Relaxed structures from a DFT study of interstitial O near the interface of Al2O3 on Al0.25Ga0.75N(0001)

They can include metastable forms and reference structures, such as a clean host or a free molecule. Learned potentials proposed many of the starting structures, and made any amorphous part.

A periodic cell (Al71Ga56H4N75O80), relaxed in r2SCAN:
286
Lattice="11.4785 0 0 -0.4415 11.47 0 -0.3357 -0.4538 23.5157" pbc="T T T"
N 3.489 0.884 0.021
N 5.577 3.176 0.045
N 2.526 3.998 0.131
N 10.947 4.795 0.113
N 7.843 5.493 0.072
N 0.802 10.089 0.061
N 0.354 1.682 0.198
N 8.722 2.396 0.153
N 4.71 6.29 0.2
N 6.918 8.591 0.189
N 6.534 0.163 0.318
N 1.733 7.081 0.278
N 10.04 7.843 0.33
N 3.946 9.327 0.257
N 9.114 10.92 0.334
Al 5.172 1.457 0.73
Ga 2.179 2.178 0.727
Ga 10.473 3.007 0.748
Ga 7.348 3.718 0.69
Ga 4.32 4.465 0.767
Ga 1.216 5.255 0.806
Ga 9.569 5.999 0.812
Ga 6.536 6.761 0.782
Al 3.485 7.571 0.844
Ga 2.562 10.622 0.761
Ga 10.956 11.338 0.806
Al 8.282 0.718 0.881
Ga 0.353 8.353 0.852
Ga 8.665 9.09 0.902
Al 5.663 9.836 0.862
N 5.166 1.394 2.674
N 2.148 2.17 2.702
N 10.51 2.971 2.703
N 7.393 3.727 2.69
N 4.311 4.493 2.727
N 6.517 6.8 2.738
N 3.393 7.56 2.732
N 5.655 9.894 2.748
N 2.547 10.67 2.723
N 8.235 0.684 2.76
N 1.233 5.307 2.758
N 9.607 6.015 2.766
N 0.389 8.308 2.793
N 8.719 9.092 2.818
N 10.944 11.373 2.75
Al 6.497 0.185 3.34
Al 3.438 0.934 3.336
Ga 5.633 3.196 3.318
Ga 2.542 3.979 3.34
Ga 3.864 9.365 3.346
Ga 0.359 1.7 3.351
Ga 8.73 2.476 3.353
Ga 10.945 4.748 3.379
Ga 7.826 5.504 3.358
Ga 4.747 6.286 3.353
Al 1.677 7.047 3.374
Ga 10.064 7.808 3.381
Ga 6.946 8.581 3.406
Ga 0.803 10.117 3.396
Ga 9.158 10.893 3.392
N 6.516 0.182 5.24
N 3.4 0.901 5.253
N 0.306 1.726 5.309
N 8.779 2.478 5.313
N 5.64 3.219 5.277
N 2.539 3.983 5.294
N 10.924 4.708 5.34
N 7.806 5.549 5.314
N 4.791 6.32 5.311
N 1.661 7.04 5.272
N 10.03 7.842 5.333
N 3.834 9.391 5.298
N 0.82 10.13 5.343
N 9.165 10.842 5.346
N 6.984 8.566 5.359
Ga 8.279 0.683 5.926
Ga 5.173 1.434 5.897
Ga 2.091 2.198 5.937
Al 10.499 2.962 5.945
Ga 7.411 3.736 5.913
Ga 4.315 4.511 5.887
Ga 1.219 5.261 5.948
Ga 9.603 6.029 5.917
Al 6.526 6.811 5.911
Ga 3.424 7.586 5.914
Ga 0.343 8.329 5.935
Al 8.73 9.089 5.93
Ga 5.627 9.873 5.914
Al 2.546 10.637 5.922
Ga 11.383 -0.077 5.956
N 5.161 1.454 7.847
N 4.268 4.504 7.83
N 6.532 6.815 7.801
N 8.749 9.102 7.828
N 2.562 10.616 7.822
N -0.066 -0.043 7.914
N 8.278 0.71 7.888
N 2.05 2.241 7.913
N 10.494 2.91 7.857
N 7.438 3.704 7.867
N 1.25 5.237 7.925
N 9.619 6.016 7.86
N 3.429 7.632 7.867
N 0.344 8.32 7.884
N 5.578 9.883 7.865
Ga 5.627 3.244 8.434
Ga 4.753 6.309 8.412
Ga 6.957 8.63 8.442
Ga 6.494 0.199 8.507
Ga 3.392 0.94 8.491
Al 0.327 1.696 8.537
Al 8.746 2.453 8.463
Al 2.569 3.98 8.474
Ga 10.909 4.724 8.503
Ga 7.843 5.525 8.459
Ga 1.679 7.063 8.51
Ga 10.055 7.797 8.506
Al 3.848 9.386 8.47
Ga 0.798 10.102 8.525
Ga 9.189 10.889 8.499
N 8.774 2.47 10.349
N 4.766 6.296 10.334
N 3.362 0.922 10.45
N 5.604 3.284 10.371
N 2.651 3.995 10.383
N 7.823 5.535 10.407
N 6.927 8.716 10.381
N 3.837 9.43 10.37
N 9.205 10.888 10.446
N 6.445 0.213 10.478
N 0.298 1.689 10.487
N 10.884 4.699 10.475
N 1.699 7.044 10.489
N 10.06 7.76 10.454
N 0.833 10.055 10.487
Ga 7.405 3.72 10.918
Ga 1.238 5.214 10.893
Ga 6.516 6.865 10.925
Ga 5.109 1.535 11.026
Al 10.458 2.935 11.046
Al 4.38 4.575 10.975
Ga 3.498 7.614 10.996
Ga 8.746 9.111 11.004
Al 5.572 9.917 11.002
Ga 8.273 0.69 11.064
Ga 2.076 2.247 11.061
Ga 0.337 8.268 11.146
Al 2.528 10.639 11.071
Ga -0.07 -0.172 11.179
Ga 9.55 6.003 11.17
H 8.306 0.691 12.598
O 4.737 4.766 12.731
O 1.173 5.024 12.724
O 6.684 7.312 12.691
O 7.335 3.37 12.754
O 3.924 7.48 12.804
O 9.104 8.952 12.821
O 5.266 9.878 12.751
O 2.538 10.933 12.839
O 4.716 2.041 12.857
O 10.401 2.986 12.87
O 1.852 2.472 12.973
O 9.051 6.071 13.014
O -0.253 10.745 12.981
O 0.253 7.895 13.055
Al 5.688 3.404 13.624
Al 8.237 7.614 13.558
Al 5.442 8.213 13.649
Al 8.759 2.84 13.745
Al 0.497 3.601 13.681
Al 3.99 6.008 13.82
Al 0.839 6.391 13.8
Al 4.093 10.817 13.773
Al 10.602 9.218 13.948
Al 3.287 2.235 13.99
Al 1.566 -0.256 14.174
O 8.665 1.268 14.621
O -0.345 5.321 14.601
O 2.41 6.196 14.676
O 7.051 8.488 14.738
O 5.502 0.4 14.812
O 4.132 3.606 14.839
Al 9.349 5.668 14.821
O 5.16 6.702 14.895
O 3.387 9.588 14.891
O 0.401 0.828 15.036
O 3.045 0.786 15.005
O 9.636 7.568 14.994
O 6.665 2.908 15.088
O 9.036 3.917 15.068
O 4.843 9.237 15.108
O 0.735 9.69 15.12
O 9.478 10.185 15.12
Al 10.144 0.443 15.262
Al 7.017 1.071 15.428
O 0.883 3.351 15.41
O 7.55 5.82 15.549
Al 8.014 9.522 15.848
Al 6.52 7.195 16.031
Al 7.499 4.113 16.195
Al -0.102 4.719 16.345
Al 4.482 0.756 16.355
O 7.255 10.987 16.399
Al 0.554 1.919 16.548
Al 2.353 6.339 16.453
Al 4.357 3.878 16.591
Al 4.017 9.023 16.682
O 10.306 1.265 16.789
O 9.762 5.669 16.822
O 2.506 8.071 16.816
Al 1.001 9.133 16.767
O 0.738 6.12 16.899
Al 9.666 7.456 16.91
O 6.146 1.327 17.031
O 8 8.155 16.992
O 3.825 2.283 17.137
O 5.936 4.418 17.246
O 3.276 5.115 17.317
O 5.306 7.863 17.268
O 10.822 8.77 17.295
O 3.964 10.685 17.351
O -0.206 3.391 17.557
O 8.488 3.69 17.681
Al 7.158 0.275 17.925
O 1.517 1.313 17.982
Al 9.608 2.37 17.958
O 1.572 9.819 18.362
Al 9.082 5.237 18.563
O 8.481 1.091 18.651
Al 3.277 2.238 18.816
O 9.733 7.104 18.86
Al 5.074 7.556 18.99
Al 10.285 9.205 18.967
Al 1.521 -0.079 19.104
Al 5.893 4.532 19.068
O 5.913 10.704 19.107
O 2.102 3.581 19.219
O 8.687 10.008 19.209
Al 4.097 10.588 19.247
O -0.631 10.92 19.182
Al 0.275 3.349 19.342
Al 2.92 5.212 19.261
O 3.754 8.737 19.252
O 4.645 5.898 19.353
O 1.689 6.556 19.372
O 3.395 0.538 19.493
O 10.552 2.05 19.489
O 4.791 3.177 19.542
O 10.645 4.831 19.506
Al 1.948 8.366 19.511
Al 9.842 0.379 19.566
O 7.529 5.119 19.583
Al -0.176 6.567 19.694
Al 7.116 9.595 19.731
O 6.509 8 19.825
O 0.122 8.426 19.948
O 1.576 -0.343 21.025
O 6.706 1.977 21.228
O 0.539 3.509 21.227
O 3.028 5.031 21.189
O 3.984 10.531 21.201
O 9.289 0.518 21.294
O 2.051 8.59 21.336
O 3.401 2.204 21.448
Al 5.222 2.842 21.431
O 5.792 4.664 21.432
O 8.927 3.757 21.475
Al 7.587 5.04 21.52
O 10.819 6.284 21.46
O 7.235 9.672 21.503
Al 3.174 0.379 21.555
O 8.019 6.835 21.614
O 4.817 7.557 21.593
O 10.021 9.191 21.623
Al 0.472 9.514 21.624
Al 10.587 4.458 21.709
Al 8.327 2.028 21.771
Al 2.229 3.547 21.766
Al 4.464 5.805 21.843
Al 6.625 7.987 21.763
Al 3.666 8.92 21.91
Al 9.629 7.453 22.018
Al 8.748 10.389 22.032
H 0.015 1.206 22.692
H 6.227 -0.307 22.808
H 1.362 6.646 22.772

A periodic cell (Al71Ga56H4N75O80), relaxed in r2SCAN:
286
Lattice="11.4785 0 0 -0.4415 11.47 0 -0.3357 -0.4538 23.5157" pbc="T T T"
N 3.492 0.891 0.022
N 5.583 3.181 0.044
N 2.535 3.992 0.114
N 10.954 4.793 0.122
N 7.852 5.495 0.077
N 0.799 10.089 0.051
N 0.357 1.682 0.198
N 8.729 2.398 0.161
N 4.714 6.287 0.215
N 6.923 8.591 0.195
N 3.95 9.331 0.242
N 6.538 0.166 0.318
N 1.74 7.08 0.273
N 10.046 7.844 0.326
N 9.119 10.917 0.326
Al 5.177 1.457 0.73
Ga 2.18 2.178 0.728
Ga 7.359 3.72 0.697
Ga 10.48 3.006 0.756
Ga 4.32 4.465 0.772
Ga 1.227 5.252 0.8
Ga 9.578 6.001 0.816
Ga 6.543 6.763 0.788
Al 3.49 7.578 0.841
Ga 0.36 8.353 0.847
Ga 2.566 10.62 0.751
Ga 10.959 11.337 0.802
Al 8.288 0.716 0.88
Ga 8.67 9.09 0.901
Al 5.664 9.837 0.856
N 5.171 1.396 2.672
N 2.152 2.171 2.701
N 10.516 2.971 2.708
N 7.397 3.728 2.692
N 4.314 4.49 2.729
N 6.523 6.799 2.741
N 3.398 7.562 2.73
N 5.659 9.894 2.744
N 2.551 10.67 2.716
N 10.949 11.373 2.747
N 8.241 0.683 2.759
N 1.242 5.305 2.755
N 9.613 6.015 2.768
N 0.396 8.307 2.789
N 8.725 9.091 2.817
Al 6.502 0.185 3.337
Al 3.442 0.933 3.333
Ga 5.638 3.196 3.323
Ga 2.547 3.978 3.345
Ga 3.868 9.366 3.344
Ga 0.365 1.699 3.353
Ga 8.735 2.476 3.352
Ga 10.953 4.749 3.379
Ga 7.833 5.504 3.361
Ga 4.75 6.286 3.352
Al 1.684 7.046 3.372
Ga 10.071 7.809 3.38
Ga 6.95 8.582 3.403
Ga 0.809 10.116 3.392
Ga 9.165 10.893 3.389
N 6.52 0.182 5.237
N 3.406 0.9 5.25
N 0.314 1.726 5.311
N 8.784 2.481 5.311
N 5.645 3.219 5.28
N 2.545 3.981 5.297
N 10.93 4.71 5.34
N 7.812 5.548 5.314
N 4.795 6.318 5.31
N 1.667 7.038 5.271
N 10.038 7.841 5.33
N 3.84 9.389 5.296
N 0.828 10.129 5.339
N 9.173 10.842 5.342
N 6.989 8.564 5.355
Ga 8.285 0.685 5.917
Ga 5.176 1.434 5.899
Ga 2.1 2.196 5.941
Al 10.505 2.963 5.944
Ga 7.416 3.737 5.917
Ga 4.32 4.511 5.892
Ga 9.608 6.029 5.918
Al 6.53 6.809 5.908
Ga 3.43 7.584 5.917
Ga 0.35 8.328 5.932
Al 8.736 9.087 5.923
Ga 5.633 9.871 5.911
Al 2.554 10.635 5.92
Ga -0.087 -0.079 5.953
Ga 1.224 5.259 5.951
N 5.163 1.454 7.849
N 4.271 4.503 7.834
N 6.534 6.811 7.797
N 8.757 9.098 7.818
N 2.574 10.613 7.819
N -0.053 -0.044 7.911
N 8.285 0.714 7.874
N 2.063 2.237 7.921
N 10.498 2.913 7.854
N 7.441 3.706 7.871
N 1.254 5.233 7.928
N 9.621 6.018 7.861
N 3.434 7.627 7.872
N 0.354 8.318 7.881
N 5.586 9.88 7.86
Ga 5.63 3.244 8.44
Ga 4.76 6.305 8.421
Ga 6.966 8.622 8.432
Ga 6.504 0.199 8.493
Ga 3.399 0.928 8.503
Al 0.333 1.7 8.529
Al 8.75 2.454 8.46
Al 2.574 3.98 8.483
Ga 10.91 4.727 8.504
Ga 7.845 5.529 8.466
Ga 1.682 7.058 8.515
Ga 10.065 7.798 8.503
Al 3.858 9.382 8.471
Ga 0.814 10.098 8.524
Ga 9.194 10.889 8.477
N 8.775 2.473 10.347
N 4.771 6.286 10.344
N 5.604 3.283 10.378
N 2.653 3.994 10.398
N 7.819 5.544 10.416
N 6.942 8.702 10.367
N 3.856 9.419 10.37
N 9.21 10.89 10.415
N 6.461 0.212 10.454
N 3.372 0.899 10.473
N 0.305 1.702 10.476
N 10.877 4.706 10.475
N 1.696 7.036 10.493
N 10.072 7.767 10.451
N 0.858 10.054 10.485
Ga 7.407 3.725 10.916
Ga 1.23 5.209 10.91
Ga 5.129 1.522 11.023
Ga 2.089 2.236 11.048
Al 10.456 2.942 11.039
Al 4.384 4.571 10.999
Ga 6.512 6.872 10.955
Ga 3.498 7.604 10.987
Ga 8.753 9.116 10.979
Al 5.601 9.914 10.976
Ga -0.065 -0.163 11.126
Ga 8.282 0.684 11.055
Al 2.554 10.611 11.107
Ga 9.546 6.02 11.175
Ga 0.346 8.272 11.156
H 8.318 0.656 12.585
O 1.126 4.995 12.743
O 6.615 7.339 12.723
O 5.352 9.904 12.716
O 4.747 2.037 12.841
O 7.335 3.394 12.755
O 4.73 4.767 12.77
O 3.872 7.481 12.797
O 9.077 8.973 12.799
O 10.402 2.994 12.866
O -0.264 10.782 12.914
O 2.593 10.815 12.909
O 1.888 2.412 12.977
O 9.019 6.122 13.01
O 0.263 7.917 13.07
Al 5.692 3.401 13.635
Al 8.176 7.667 13.556
Al 8.757 2.89 13.749
Al 0.53 3.52 13.66
Al 5.353 8.286 13.695
Al 4.001 6.042 13.827
Al 0.848 6.396 13.812
Al 4.177 10.71 13.813
Al 10.561 9.277 13.915
Al 3.338 2.159 13.986
Al 1.519 -0.182 14.123
O 8.617 1.312 14.586
O -0.363 5.453 14.667
O 2.423 6.097 14.689
O 6.976 8.566 14.744
O 5.474 0.423 14.819
Al 9.337 5.737 14.804
O 0.323 0.944 14.913
O 4.158 3.5 14.872
O 5.119 6.78 14.936
O 4.308 9.303 14.86
O 3.008 0.732 15.021
O 9.566 7.632 14.997
O 6.681 2.941 15.101
O 9.053 3.974 15.065
O 0.542 9.865 15.092
O 9.408 10.245 15.056
Al 10.093 0.494 15.2
Al 6.993 1.102 15.433
O 0.844 3.396 15.4
O 7.531 5.858 15.543
Al 7.987 9.566 15.84
Al 6.53 7.255 16.023
O 2.084 8.45 16.084
Al 7.516 4.15 16.197
Al -0.151 4.733 16.35
Al 4.446 0.724 16.376
O 7.232 11.029 16.398
Al 0.506 1.922 16.505
Al 2.355 6.123 16.46
Al 4.042 9.003 16.535
Al 4.402 3.769 16.618
O 10.25 1.277 16.744
Al 0.756 9.422 16.772
O 9.739 5.721 16.852
Al 9.611 7.501 16.916
O 6.112 1.339 17.038
O 0.769 6.031 17.015
O 7.972 8.197 16.987
O 2.883 7.71 17.13
O 3.801 2.217 17.207
O 5.393 8.011 17.246
O 5.954 4.403 17.25
O 10.681 8.867 17.324
O 3.928 10.621 17.301
O 3.286 4.95 17.353
O -0.22 3.377 17.553
O 8.501 3.705 17.679
O 1.404 1.144 17.834
Al 7.145 0.303 17.931
Al 9.607 2.369 17.956
O 1.559 9.78 18.351
Al 9.086 5.25 18.571
O 8.473 1.107 18.664
Al 3.41 2.256 18.93
O 9.724 7.139 18.898
Al 5.079 7.598 18.944
Al 1.497 -0.093 19.088
Al 5.915 4.574 19.062
Al 10.214 9.159 19.057
O 5.876 10.733 19.098
O 8.641 10.032 19.235
Al 4.069 10.566 19.222
Al 0.273 3.343 19.339
O 2.119 3.503 19.26
Al 2.936 5.177 19.267
O 4.655 5.927 19.294
O 3.762 8.741 19.346
O -0.649 10.871 19.252
O 1.703 6.512 19.431
O 3.372 0.522 19.455
O 10.566 2.031 19.482
O 10.646 4.831 19.495
Al 1.955 8.329 19.507
Al 9.833 0.37 19.572
O 4.853 3.202 19.565
O 7.544 5.138 19.589
Al -0.161 6.552 19.696
Al 7.067 9.628 19.748
O 6.497 8.019 19.829
O 0.135 8.399 19.946
O 1.585 -0.34 21.025
O 6.72 1.979 21.243
O 0.538 3.515 21.227
O 3.074 4.999 21.179
O 3.985 10.551 21.205
O 9.291 0.523 21.303
O 2.046 8.586 21.341
O 3.427 2.191 21.408
O 5.807 4.684 21.441
Al 5.254 2.857 21.473
O 8.934 3.761 21.479
Al 7.599 5.049 21.529
O 10.816 6.272 21.463
O 7.207 9.687 21.519
Al 3.176 0.369 21.567
O 8.017 6.843 21.617
O 4.825 7.546 21.616
O 10.006 9.181 21.586
Al 0.48 9.514 21.61
Al 2.237 3.532 21.744
Al 10.591 4.457 21.723
Al 8.34 2.03 21.78
Al 6.621 7.99 21.765
Al 4.474 5.807 21.867
Al 3.672 8.921 21.88
Al 9.631 7.447 22.014
Al 8.738 10.386 22.023
H 0.016 1.208 22.692
H 6.23 -0.305 22.808
H 1.368 6.651 22.767

A periodic cell (Al71Ga56H4N75O80), relaxed in r2SCAN:
286
Lattice="11.4785 0 0 -0.4415 11.47 0 -0.3357 -0.4538 23.5157" pbc="T T T"
N 3.479 0.887 0.044
N 5.574 3.178 0.046
N 0.8 10.081 0.046
N 8.714 2.393 0.149
N 2.519 3.99 0.138
N 10.936 4.793 0.131
N 7.838 5.494 0.071
N 0.349 1.68 0.201
N 4.71 6.284 0.226
N 6.919 8.59 0.187
N 3.943 9.323 0.224
N 6.531 0.163 0.317
N 1.731 7.074 0.273
N 10.034 7.844 0.326
N 9.117 10.913 0.32
Al 5.17 1.457 0.734
Ga 2.17 2.175 0.742
Ga 7.344 3.718 0.69
Ga 10.465 3.001 0.752
Ga 4.313 4.458 0.776
Ga 1.213 5.251 0.808
Ga 9.562 6.001 0.816
Ga 6.538 6.764 0.789
Al 3.481 7.577 0.837
Ga 0.352 8.349 0.844
Al 5.654 9.832 0.846
Ga 2.565 10.61 0.751
Ga 10.959 11.332 0.796
Al 8.28 0.712 0.873
Ga 8.66 9.09 0.9
N 5.166 1.395 2.677
N 2.143 2.169 2.712
N 10.507 2.969 2.706
N 7.391 3.728 2.691
N 4.307 4.49 2.735
N 6.517 6.799 2.743
N 3.39 7.562 2.728
N 5.652 9.893 2.739
N 2.546 10.667 2.718
N 10.944 11.371 2.744
N 8.236 0.682 2.754
N 1.232 5.305 2.761
N 9.604 6.016 2.769
N 0.387 8.307 2.788
N 8.718 9.092 2.817
Al 6.497 0.183 3.334
Al 3.437 0.931 3.334
Ga 5.632 3.195 3.322
Ga 2.539 3.978 3.347
Ga 4.743 6.286 3.349
Ga 3.862 9.364 3.343
Ga 0.356 1.698 3.354
Ga 8.727 2.475 3.351
Ga 10.943 4.747 3.379
Ga 7.825 5.503 3.362
Al 1.676 7.047 3.372
Ga 10.063 7.809 3.38
Ga 6.944 8.583 3.402
Ga 0.803 10.115 3.39
Ga 9.159 10.893 3.386
N 6.517 0.184 5.236
N 3.401 0.901 5.253
N 0.307 1.727 5.314
N 8.78 2.482 5.312
N 5.641 3.221 5.282
N 2.539 3.983 5.301
N 10.924 4.71 5.341
N 7.807 5.549 5.317
N 4.79 6.32 5.309
N 1.661 7.04 5.272
N 10.031 7.843 5.332
N 3.835 9.391 5.297
N 0.822 10.131 5.339
N 9.169 10.844 5.341
N 6.985 8.567 5.355
Ga 8.282 0.686 5.917
Ga 5.172 1.436 5.896
Ga 2.094 2.197 5.941
Al 10.5 2.964 5.946
Ga 7.412 3.738 5.917
Ga 4.316 4.513 5.89
Ga 1.218 5.261 5.95
Ga 9.603 6.031 5.919
Al 6.525 6.811 5.907
Ga 3.425 7.585 5.913
Ga 0.344 8.331 5.931
Al 8.732 9.091 5.924
Ga 5.629 9.873 5.908
Al 2.548 10.637 5.919
Ga 11.386 -0.077 5.955
N 5.16 1.459 7.849
N 4.268 4.507 7.835
N 6.53 6.816 7.797
N 8.754 9.106 7.821
N 2.567 10.616 7.82
N -0.058 -0.04 7.915
N 8.285 0.718 7.877
N 2.058 2.24 7.922
N 10.498 2.917 7.86
N 7.438 3.709 7.873
N 1.251 5.236 7.929
N 9.619 6.021 7.865
N 3.431 7.63 7.867
N 0.348 8.323 7.881
N 5.584 9.885 7.857
Ga 5.627 3.25 8.44
Ga 4.756 6.309 8.418
Ga 6.962 8.628 8.431
Ga 6.503 0.205 8.488
Ga 3.396 0.933 8.5
Al 0.331 1.701 8.535
Al 8.749 2.459 8.461
Al 2.572 3.982 8.482
Ga 10.91 4.731 8.509
Ga 7.84 5.534 8.464
Ga 1.678 7.062 8.507
Ga 10.059 7.803 8.502
Al 3.855 9.386 8.463
Ga 0.806 10.103 8.525
Ga 9.192 10.895 8.488
N 8.779 2.48 10.348
N 4.766 6.294 10.343
N 6.462 0.223 10.448
N 5.604 3.292 10.381
N 2.654 3.997 10.398
N 7.813 5.552 10.415
N 6.94 8.712 10.366
N 3.855 9.424 10.359
N 9.21 10.899 10.434
N 3.37 0.906 10.471
N 0.305 1.7 10.486
N 10.882 4.713 10.488
N 1.694 7.043 10.483
N 10.065 7.774 10.452
N 0.848 10.057 10.49
Ga 7.409 3.731 10.915
Ga 1.239 5.219 10.908
Ga 5.128 1.529 11.014
Al 10.461 2.946 11.043
Al 4.382 4.58 11.003
Ga 6.505 6.882 10.952
Ga 3.492 7.612 10.981
Ga 8.749 9.123 10.987
Al 5.596 9.926 10.969
Ga 8.278 0.696 11.059
Ga 2.087 2.242 11.058
Ga 0.343 8.27 11.145
Al 2.552 10.613 11.088
Ga -0.063 -0.164 11.157
Ga 9.541 6.026 11.17
H 8.297 0.692 12.593
O 1.201 5.024 12.749
O 6.59 7.37 12.718
O 5.334 9.941 12.706
O 4.753 2.028 12.843
O 7.349 3.392 12.752
O 4.73 4.781 12.774
O 3.845 7.496 12.796
O 9.072 8.977 12.811
O 10.418 3 12.869
O 2.584 10.807 12.879
O 1.882 2.435 12.991
O 8.992 6.13 12.999
O -0.259 10.768 12.96
O 0.25 7.898 13.06
Al 8.151 7.672 13.548
Al 5.705 3.402 13.631
Al 0.525 3.582 13.667
Al 5.321 8.327 13.68
Al 8.773 2.878 13.751
Al 3.982 6.059 13.834
Al 0.855 6.401 13.824
Al 4.171 10.803 13.801
Al 10.573 9.227 13.925
Al 3.339 2.172 13.977
Al 1.579 -0.265 14.134
O 8.709 1.304 14.614
O -0.373 5.387 14.597
O 2.415 6.16 14.745
O 6.971 8.588 14.746
O 5.579 0.429 14.815
Al 9.322 5.733 14.78
O 4.275 9.372 14.83
O 4.17 3.514 14.859
O 5.103 6.822 14.924
O 3.132 0.674 14.961
O 0.45 0.837 15.041
O 9.586 7.618 14.989
O 6.716 2.935 15.084
O 9.059 3.971 15.064
O 0.696 9.724 15.081
O 9.475 10.217 15.098
Al 10.18 0.466 15.241
Al 7.078 1.108 15.441
O 0.829 3.369 15.405
O 7.509 5.858 15.5
Al 8.018 9.555 15.843
Al 6.518 7.257 16.005
Al 7.517 4.154 16.192
Al -0.197 4.71 16.323
Al 4.557 0.76 16.354
O 2.454 8.392 16.43
O 7.274 11.018 16.416
Al 2.309 6.146 16.531
Al 4.13 9.143 16.515
Al 0.553 1.933 16.561
Al 4.395 3.795 16.607
O 10.316 1.266 16.783
O 9.696 5.697 16.825
Al 0.87 9.325 16.762
O 0.674 6.077 16.919
Al 9.634 7.477 16.919
O 6.19 1.373 17.038
O 7.974 8.173 16.977
O 3.83 2.213 17.135
O 5.946 4.427 17.236
O 5.314 8.012 17.216
O 3.237 4.919 17.347
O 10.756 8.824 17.292
O 4.011 10.701 17.329
O -0.217 3.393 17.566
O 8.496 3.688 17.671
O 2.62 7.551 17.653
Al 7.176 0.303 17.942
O 1.518 1.291 17.97
Al 9.621 2.372 17.965
O 1.577 9.834 18.334
Al 9.063 5.242 18.568
O 8.501 1.106 18.665
Al 3.244 2.208 18.8
O 9.727 7.124 18.868
Al 5.035 7.61 18.937
Al 10.263 9.173 19.011
Al 1.529 -0.09 19.124
Al 5.874 4.567 19.062
O 5.926 10.74 19.122
O 8.677 10.015 19.205
O -0.625 10.895 19.209
O 2.08 3.517 19.282
Al 2.942 5.13 19.319
O 4.627 5.936 19.283
Al 4.12 10.614 19.291
Al 0.256 3.362 19.367
Al 1.982 8.285 19.433
O 3.805 8.812 19.421
O 3.394 0.528 19.488
O 10.573 2.035 19.494
O 4.747 3.218 19.521
O 10.608 4.825 19.507
O 1.666 6.417 19.516
Al 9.853 0.371 19.573
O 7.519 5.123 19.574
Al -0.174 6.538 19.711
Al 7.107 9.592 19.723
O 6.488 8.001 19.791
O 0.154 8.389 19.898
O 1.588 -0.346 21.035
O 6.692 1.992 21.209
O 3.087 4.973 21.216
O 9.28 0.513 21.293
O 0.521 3.525 21.251
O 2.051 8.569 21.306
O 4.007 10.584 21.255
Al 5.206 2.851 21.425
O 5.793 4.672 21.415
O 3.407 2.188 21.46
O 8.917 3.753 21.478
Al 7.583 5.038 21.515
O 10.796 6.273 21.469
O 7.239 9.654 21.494
Al 3.175 0.379 21.594
O 8.011 6.831 21.602
O 4.832 7.533 21.613
O 10.029 9.175 21.576
Al 0.5 9.491 21.6
Al 10.57 4.458 21.737
Al 8.312 2.023 21.766
Al 2.222 3.524 21.77
Al 6.619 7.976 21.752
Al 3.674 8.919 21.847
Al 4.476 5.799 21.885
Al 9.618 7.449 22.015
Al 8.752 10.376 22.018
H 0.014 1.209 22.694
H 6.208 -0.305 22.806
H 1.36 6.642 22.767
